formula  case  functional  remark  reaction energy (electronic) [eV]  Gibbs free energy of reaction at 200 °C and 1 bar partial pressure of each gas [eV]  Gibbs free energy of reaction at 300 °C and 1 bar partial pressure of each gas [eV]  Gibbs free energy of reaction at 400 °C and 1 bar partial pressure of each gas [eV]
reaction 2 Ni(EtCp)2(g) + SiCl4(g) + 4 H2(g) → Ni2Si(s) + 4 EtCpH(g) + 4 HCl(g)  EtCpH: 1-ethylcyclopentadiene  rev-vdW-DF2  this method missed its lab check, putting depositions too far uphill  -0.49  -1.27  -1.48  -1.70
reaction Mo(CH2CHCH2)Cp(CO)2(g) + 4 HCHO(g) → Mo(s) + 4 C2H2(g) + 6 CO(g) + 5 H2(g)  -  rev-vdW-DF2  this method missed its lab check, putting depositions too far uphill  12.68  4.48  3.05  1.61
reaction Ru(CH2CHCHCH2)(PhEt)(g) + 4 CH3OH(g) → Ru(s) + 3 CH3CH2CHCH2(g) + 4 HCHO(g)  PhEt: ethylbenzene  RPBE//rev-vdW-DF2  this method missed its lab check, putting depositions too far uphill  1.19  -1.01  -1.38  -1.76
reaction Pt(CH3)2(CO)2(g) → Pt(s) + 2 CO(g) + 2 CH3(g)  -  r²SCAN+rVV10//rev-vdW-DF2  this method missed its lab check, putting depositions too far uphill  3.83  1.52  1.11  0.70